DFT results

Bi₄S₃OCl₄ in #156 / hybrid DFT (HSE06) / computed band-gap energy: 2.34 eV
Al₂Li₂SeTe₃ in #5 / hybrid DFT (HSE06) / computed band-gap energy: 3.16 eV
Cu₅Pd₃ in #65 / DFT (r2SCAN) / computed band-gap energy: 0.00 eV
TeICl in #1 / GW (G0W0 from HSE06) / computed band-gap energy: 1.73 eV
TaIrPtZn in I-4m2 / DFT (r2SCAN) / computed band-gap energy: 0.00 eV
InZnPdBa in #160 / r²SCAN-L / computed band-gap energy: 0.00 eV
SrGa4S7 in C2/c / hybrid DFT (HSE06) / computed band-gap energy: 2.89 eV
Fe3Al in Fm-3m, -1% biaxial strain in the (001) plane / hybrid DFT (HSE06) / computed band-gap energy: 0.00 eV [expt.: unstrained Fe3Al (Fm-3m): band gap 0 eV (metallic, no gap)]
W₃Se₂Te₄ in #187 / r²SCAN+rVV10 / computed band-gap energy: 0.46 eV
Ru2Ni in P-62m / hybrid DFT (HSE06) / computed band-gap energy: 0.00 eV
LaLi₂AgP₂ in #164, [0001] axis strained by +3%, remaining dimensions unchanged / GW (G0W0 from r²SCAN) / computed band-gap energy: 0.66 eV
CaC₂N₂Se₂ in #15, +1.2% axial strain in the [010] direction / hybrid DFT (HSE06) / computed band-gap energy: 4.06 eV
Ca2AlIn3O8 in Pm / DD-r²SCANH / computed band-gap energy: 5.24 eV
MgSrAsO₄F in #15, at the lattice parameters of CaMgAsO₄F / B1WC / computed band-gap energy: 6.19 eV
YAgOS in R-3m / r²SCAN50 / computed band-gap energy: 4.68 eV
CaAs₂O₆ in #162 / DFT (r2SCAN) / computed band-gap energy: 4.49 eV